Computed values

[r²SCAN] MoIr2Al in P4/mmm, (110) facet, 6.0 Å slab: surface energy = 2.98 J/m²
[GGA-PBEsol] Na2Pd3O4 in Immm, iron-for-palladium substitution (site 2 of 2), 1 in every 12 substituted (remark: doubtful): net spin moment of the cell = 3.999 μB, largest spin moment on one atom = 3.317 μB
[LDA] AlSn4 in Ccce, (001) facet, 6.6 Å slab: density of states within about 0.2 eV of the Fermi level = 0.572 states/eV per atom
[GGA-PBEsol] Sr2Cu3Se2O2 in I4/mmm, neutral selenium self-interstitial, 36-atom cell, μi = μi(pure element) (remark: doubtful: a missing or small moment may come from starting with too little spin, or none): defect formation energy = 2.16 eV
[PBE0] GeSb2Te4 (GST124) in R3m, magnesium-for-germanium substitution, doped with 25% magnesium: calculated widest gap near the Fermi level = 0.867 eV, calculated gap between filled and empty levels = 0.867 eV
[WC] IrPdGe in P4/nmm, (100) facet, 5.8 Å slab: work function = 4.97 eV
[r²SCAN+SOC] Ti2RhPtCu2Al2 in P-4m2, neutral Pt vacancy, 32-atom cell, from the pure elements (remark: doubtful: it includes the strain energy of another functional's geometry): defect formation energy = 3.35 eV
[r²SCAN+rVV10] Lu2Te3 (lutetium(III) telluride) in Fddd: calculated band gap = 0.78 eV